Simulation summary

[RPBE] Cu self-diffusion along the coincidence interface of Cu(111) with O-terminated α-Al2O3(0001), matched at 13:4 surface cells, rotated by 13.9°, Al2O3 strained by -4.2% and -4.2% (remark: the same calculation in r2SCAN missed its lab check; an idealized interface; may depend on the cell's width; not relaxed in its magnetic state): migration barrier of the Cu vacancy (along [-101]) = 0.51 eV, migration barrier of the Cu vacancy (along [1-21]) = 0.51 eV